Calculations on MnCl2 (I-42d) with r2SCAN+U yield a volumetric mass density of 2.47 g/cm^3. Experiment gives MnCl2 (R-3m) a density of 2970 kg/m³.

With DFT-r2SCAN, we obtain for Gd2O3 (Pnma) an enthalpy of formation of -3.64 eV/atom. When Gd2O3 (Ia-3) is measured, the formation enthalpy is -434 kcal/mol.